First-principles data

At the r²SCAN level, TiBaHO2 in No. 123 shows a bulk modulus of 127 GPa.